Compound; Space group; Functional; Remark; Net magnetic moment [μB per atom]
MnAs2; Pa-3; r²SCAN; -; 1.00
Rb3Ba4Ca8Si5As2; P4/mmm, tetragonal; r2SCAN+rVV10; -; 0.00
Pb7Al16CrSe16S16; P2; HSEsol; the magnetic order is undecided; 0.07
Ta4Ir5Ga; C2/m, monoclinic; LDA; -; 0.00